Calculations on electron transport in KTmS2 (R-3m) with HSE06 yield a thermopower S with 1e+18 carriers/cm³ at 600 K of -624 μV/K, a thermopower S with 1e+19 carriers/cm³ at 600 K of -426 μV/K, a thermopower S with 1e+20 carriers/cm³ at 600 K of -234 μV/K and a thermopower S with 1e+21 carriers/cm³ at 600 K of -82 μV/K.

With r2SCAN+U, we obtain for ZrMoO4 (C2/m) (T = 300 K) a phonon thermal conductivity in the a direction inside one 100 nm grain of 9.9 W/m-K, an intragrain lattice thermal conductivity along b for a grain size of 100 nm of 10 W/m-K and a grain-interior phonon thermal conductivity parallel to c at 100 nm grain size of 18 W/m-K.

With r2SCAN, we obtain for Hf3GeO8 (P-43m) a centroid of the Hf-projected phonon DOS of 162 cm-1, a centroid of the Ge-projected phonon DOS of 292 cm-1 and a centroid of the O-projected phonon DOS of 488 cm-1.

Calculations on sulvanite-type Cu3TaS4 (P-43m) with r2SCAN yield a vibrational Helmholtz energy A_vib at 50 K of 38 meV atom⁻¹, a vibrational Helmholtz energy A_vib at 100 K of 34 meV atom⁻¹, a vibrational Helmholtz energy A_vib at 200 K of 16 meV atom⁻¹, a vibrational Helmholtz energy A_vib at 298 K of -11 meV atom⁻¹, a vibrational Helmholtz energy A_vib at 600 K of -137 meV atom⁻¹ and a vibrational Helmholtz energy A_vib at 1000 K of -363 meV atom⁻¹.

Calculations on D022 TiAl3 (I4/mmm) with r2SCAN yield a thermal pressure coefficient along the a axis at 300 K of 3.5 MPa/K, a thermal pressure slope ∂P_th/∂T along b at 300 K of 3.5 MPa/K and a thermal pressure slope ∂P_th/∂T along c at 300 K of 3.5 MPa/K.

Calculations on K6CdF8 (Fm-3m) with r2SCAN (remark: without LO-TO splitting) yield a maximum zone-center phonon frequency (no LO-TO splitting) of 359 cm-1.

With r2SCAN+rVV10, we obtain for BaAg2SiTe2Se2 (C2) a maximum phonon frequency of 421 cm-1, a highest zone-centre LO frequency of 421 cm-1, an average phonon wavenumber of 127 cm-1, a Debye temperature θ_D from the average phonon frequency of 244 K, a largest phonon DOS gap of 157 cm-1 and a ZPVE of 23.7 meV atom⁻¹.

Calculations on W3MoS8 (P-6m2) (at 300 K) with r2SCAN+rVV10 yield a κ_L,a of 180 W/m-K, a lattice thermal conductivity along the b axis of 180 W/m-K and a κ_L,c of 1.8 W/m-K.

With r2SCAN and r2SCAN+rVV10, we obtain for ordered BaTe0.25Se0.5S0.25 (Imma) a frequency of the highest polar LO mode of 197 cm-1.

With r2SCAN+rVV10, we obtain for C2H3InO5 (I-42d) (remark: without LO-TO splitting) a maximum zone-center phonon frequency (no LO-TO splitting) of 3627 cm-1.

With r2SCAN+rVV10, we obtain for Ag3NbSe2S2 (Cmm2) (T = 300 K) a frequency at 50% cumulative lattice thermal conductivity of 20 cm-1 and a frequency at 90% cumulative lattice thermal conductivity of 48 cm-1.

With r2SCAN, we obtain for ZnSiN2 (I-42d) a maximum TSM electromechanical coupling k² of 1.3 %, a largest effective transverse piezoelectric coefficient of a clamped film of 0.44 C/m² and an energy harvesting figure of merit in the optimum orientation of 2.4 GPa.

With r2SCAN+U, we obtain for MnHfSnO6 (P42nm) (at 600 K) a phonon thermal conductivity in the a direction inside one 100 nm grain of 5.1 W/m-K, an intragrain lattice thermal conductivity along b for a grain size of 100 nm of 5.1 W/m-K and a grain-interior phonon thermal conductivity parallel to c at 100 nm grain size of 4.1 W/m-K.

With HSE06 with spin–orbit coupling, we obtain for holes in Sb3AsTe6 (P21/m) a thermopower S with 1e+18 carriers/cm³ at 900 K of -133 μV/K, a thermopower S with 1e+19 carriers/cm³ at 900 K of -97 μV/K, a thermopower S with 1e+20 carriers/cm³ at 900 K of 177 μV/K and a thermopower S with 1e+21 carriers/cm³ at 900 K of 95 μV/K.

Calculations on Ta2GaC MAX phase with PBEsol with spin–orbit coupling yield a ρ(300 K) of 20.0 μΩ-cm.

Calculations on electron transport in Li2MgPb (Fm-3m) with r2SCAN with spin–orbit coupling (remark: The undoped crystal's own electrons and holes change the coefficient by 10 μV/K or more up to 10²¹ per cm³ at 300 K, up to 10²¹ at 600 K and up to 10²¹ at 900 K, and the second set's often at heavier doping and lower temperature too. Those values, of which some even have their sign reversed, hang on the overlap, and on giving electrons and holes the same relaxation time. r2SCAN can close a real gap. HSE06 gives these bands no gap) yield a thermopower S with 1e+18 carriers/cm³ at 600 K of 3 μV/K, a thermopower S with 1e+19 carriers/cm³ at 600 K of 3 μV/K, a thermopower S with 1e+20 carriers/cm³ at 600 K of 3 μV/K and a thermopower S with 1e+21 carriers/cm³ at 600 K of 2 μV/K.

With r2SCAN+U, we obtain for Ca5VO6 (C2/m) (T = 300 K) a median heat-carrier MFP of 71 nm, a median speed of heat-carrying phonons of 4.4 km s⁻¹ and a median heat-carrier lifetime of 14 ps.

With r2SCAN, we obtain for FeCo2B (Pnma) a root-mean-square displacement of iron atoms along a at 298 K of 0.062 Å, an rms vibrational amplitude of Fe in the b direction at 298 K of 0.069 Å, a square root of the c-axis mean-square displacement (MSD) of Fe at 298 K of 0.072 Å, a root-mean-square displacement of cobalt atoms along a at 298 K of 0.065 Å, an rms vibrational amplitude of Co in the b direction at 298 K of 0.060 Å and a square root of the c-axis mean-square displacement (MSD) of Co at 298 K of 0.063 Å.

With HSE06, we obtain for Ba2Sb2O2Se3 (C2/m) an electronic dielectric constant of 8.74, a refr. index of 2.96, a birefringence of 1.375, a normal-incidence reflectivity from ε_∞ of 0.245 and a clamped-ion polarisability of 39.8 Å³ per formula unit.

With r2SCAN and HSE06, we obtain for Zn2MnWN4 (I-42m) (remark: signs depend on the cell's orientation) a piezoelectric coefficient d14 of -2.8 pC/N and a piezoelectric coefficient d36 of -6.4 pC/N.

Calculations on C24H20BRb (I-42m) with r2SCAN and r2SCAN+rVV10 yield a refractive index for light polarized perpendicular to the c axis of 1.656 and a refractive index for light polarized along the c axis of 1.640.

Calculations on holes in BaAsF (Cmcm) with HSE06 with spin–orbit coupling yield a thermopower S with 1e+18 carriers/cm³ at 900 K of 0 μV/K, a thermopower S with 1e+19 carriers/cm³ at 900 K of 0 μV/K, a thermopower S with 1e+20 carriers/cm³ at 900 K of 0 μV/K and a thermopower S with 1e+21 carriers/cm³ at 900 K of -2 μV/K.

Calculations on Sr3Ta4O12 (Im-3) with r2SCAN yield a plasma frequency ω_p of 3.8 eV, an RMS Fermi speed of 0.63 ×10⁶ m/s, a total density of states at E_F (spin up + spin down) of 0.18 per eV per atom, an electron-phonon coupling parameter λ_ep of 0.20, an electron–phonon transport coupling constant λ_tr of 0.23 and a phonon energy ħω where cumulative λ_tr(ω) reaches λ_tr/2 of 43 meV.

With r2SCAN with spin–orbit coupling, we obtain for Nb2Co2InSb (I-42d) (remark: The undoped crystal's own electrons and holes change the coefficient by 10 μV/K or more up to 10¹⁹ per cm³ at 900 K, and the second set's often at heavier doping and lower temperature too. Those values hang on the gap, and on giving electrons and holes the same relaxation time. HSE06 gives these bands a gap of 0.89 eV) a σ/τ at zero doping and T = 600 K of 0.0042 ×10¹⁸ per Ω m s and a σ/τ at zero doping and T = 900 K of 0.097 ×10¹⁸ per Ω m s.